Calculated properties

Formula	Space group	Case	Method	Remark	Result
Fe4CoPd6Pt7	Amm2	-	DFT (r2SCAN)	-	magnetization μ_0M (r2SCAN) 0.93 T; magnetic anisotropy field μ₀H_K calculated self-consistently with r²SCAN 6.8 T; upper bound on (BH)_max from self-consistent r2SCAN 171 kJ/m³; self-consistent r2SCAN magnetic hardness parameter 1.91
Li3In3Sn5	P-42m	(100) surface	r²SCAN+rVV10	-	electron work function 4.5 eV
Na$_{3}$CdBiO	Cmcm, orthorhombic	(041) surface plane	r²SCAN+rVV10	-	electron work function 2.5 eV
K5HfO3N	Pbca	-	DFT (r2SCAN)	-	ρ 3.41 g/cm3; formation energy with respect to competing phases 109 meV per atom; cohesive energy E$_{c}$ 3.96 eV/atom
AgGeF$_{3}$	Pa$\bar{3}$, cubic	-	DFT (r2SCAN)	-	enthalpy of formation -1.9 eV/atom
CoRh$_{3}$O$_{6}$	R3, rhombohedral	-	r²SCAN+U	-	maximum atomic magnetic moment μ$_{max}$ 2.50 Bohr magnetons; saturation magnetization 0.22 T; absolute spin polarisation at the Fermi level 84 %; energy gain of the FM state over the most stable alternative spin configuration 18 meV per magnetic atom
AuCAs	P$\bar{1}$, triclinic	-	r²SCAN+rVV10	-	enthalpy of formation 0.1 eV/atom
LaTaCuSi	Pmma, orthorhombic	-	DFT (r2SCAN)	-	ρ 8.32 g/cm3; formation energy with respect to competing phases 95 meV per atom; cohesive energy E$_{c}$ 5.54 eV/atom; electronic DOS g(E$_{F}$) 0.70 per eV per atom
CrGe4	Im-3m	-	DFT (r2SCAN)	-	magnetic moment per atom 0.0 Bohr magnetons per atom
KOsBeH7	P4122	-	DFT (r2SCAN)	-	enthalpy of formation -0.3 eV/atom
Zr3Ge2	P4/mbm	-	DFT (r2SCAN)	-	shear elastic modulus 85 GPa; elastic modulus 210 GPa
Ti8MnPd3In4	P4/mmm	(102) surface	DFT (r2SCAN)	-	surface energy per unit area 1.5 J/m^2
ZrRu$_{2}$O$_{6}$	P$\bar{3}$1m, trigonal	-	DFT (r2SCAN)	-	calculated energy gap 0.1 eV
Mn$_{12}$As$_{3}$PTe$_{6}$	Cm, monoclinic	-	r²SCAN+rVV10	-	atomic volume 24 Å³/atom
Cu$_{2}$Au$_{4}$O$_{3}$	C2, monoclinic	-	DFT (r2SCAN)	-	atomic volume 13 Å³/atom
Mg$_{3}$Mn$_{2}$Al$_{3}$	P4/mmm, tetragonal	-	DFT (r2SCAN)	-	atomic volume 17 Å³/atom
Gd2NbO5	P4mm	-	DFT (r2SCAN)	-	atomic volume 17 Å³/atom
HfZrSn2O6	Pc	-	r²SCAN+rVV10	-	atomic volume 15 Å³/atom
Mn$_{2}$GaPo	I4/mmm, tetragonal	-	r²SCAN with spin-orbit coupling in second variation	-	r2SCAN orbital moment on the atom with the largest magnetic moment 0.054 Bohr magnetons
Mn$_{4}$Fe$_{3}$Sb$_{3}$	I4/mmm, tetragonal	-	r²SCAN+rVV10	the magnetic order is undecided	maximum atomic magnetic moment μ$_{max}$ 3.53 Bohr magnetons; saturation magnetization 0.21 T; absolute spin polarisation at the Fermi level 21 %; energy gain of the FM state over the most stable alternative spin configuration -5 meV per magnetic atom
CuPdO$_{2}$	I4$_{1}$22, tetragonal	-	r²SCAN+U	-	maximum atomic magnetic moment μ$_{max}$ 0.65 Bohr magnetons; saturation magnetization 0.00 T; energy gain of the FM state over the most stable alternative spin configuration -22 meV per magnetic atom
HfZn	Pm$\bar{3}$m, cubic	spin polarization neglected	DFT (r2SCAN)	-	atomic volume 18 Å³/atom
Nb$_{5}$Ru$_{4}$B	C2/m, monoclinic	-	DFT (r2SCAN)	-	enthalpy of formation -0.3 eV/atom
Co$_{2}$In$_{2}$Si$_{3}$	P4/nmm, tetragonal	-	DFT (r2SCAN)	the magnetic order is undecided	maximum atomic magnetic moment μ$_{max}$ 0.94 Bohr magnetons; saturation magnetization 0.09 T; absolute spin polarisation at the Fermi level 8 %; energy gain of the FM state over the most stable alternative spin configuration 0.0 meV per magnetic atom